Simulation summary

Formula & Symmetry & Theory & Remark & K/G & v$_{l}$ [km/s] & Transverse speed of sound [km/s] & Average acoustic velocity [km/s] & T$_{D}$ [K] & Amorphous limit of the lattice thermal conductivity [W/m·K] \\
\hline
La2Rh3Ga & R-3m & r2SCAN & metallic, and in good metals electrons carry most of the heat & 2.92 & 4.29 & 2.08 & 2.34 & 261 & 0.66 \\
LaCuHf$_{2}$N$_{4}$ & Cmcm & r2SCAN & - & 1.70 & 6.01 & 3.45 & 3.84 & 490 & 1.3 \\
Y$_{3}$Rh$_{2}$Ge$_{4}$ & C2/m & r2SCAN & metallic, and in good metals electrons carry most of the heat & 1.94 & 5.02 & 2.77 & 3.09 & 340 & 0.80 \\
SrIrZn2Ga & P4/mmm & r2SCAN & metallic, and in good metals electrons carry most of the heat & 3.21 & 4.06 & 1.91 & 2.15 & 227 & 0.56 \\
ZrIn$_{2}$ & Cmmm & r2SCAN & metallic, and in good metals electrons carry most of the heat & 1.82 & 4.42 & 2.49 & 2.77 & 293 & 0.66 \\
Pt$_{2}$GaGe & P2$_{1}$/m & r2SCAN & metallic, and in good metals electrons carry most of the heat & 2.49 & 4.12 & 2.11 & 2.36 & 278 & 0.73 \\
V$_{5}$Mn$_{4}$Fe & P4/mmm & r2SCAN & metallic, and in good metals electrons carry most of the heat & 1.16 & 5.58 & 3.54 & 3.89 & 489 & 1.3 \\
C30H24CdN4O8 & P-1 & r2SCAN+rVV10 & - & 2.53 & 3.95 & 2.01 & 2.25 & 314 & 0.97 \\
TiAu$_{4}$Zn$_{3}$ & P4/mmm & r2SCAN & metallic, and in good metals electrons carry most of the heat & 5.96 & 3.55 & 1.31 & 1.49 & 176 & 0.54 \\
ordered BaTe$_{0.25}$S$_{0.75}$ & Cmmm & r2SCAN+rVV10 & - & 1.75 & 4.02 & 2.29 & 2.55 & 231 & 0.45 \\
Mg16ZrAl12 & R3m & r2SCAN & metallic, and in good metals electrons carry most of the heat & 1.96 & 6.45 & 3.55 & 3.96 & 438 & 1.0 \\
Mg(HSeO$_{3}$)$_{2}$·4H$_{2}$O & C2/c & r2SCAN+rVV10 & - & 3.05 & 4.37 & 2.09 & 2.35 & 322 & 1.0 \\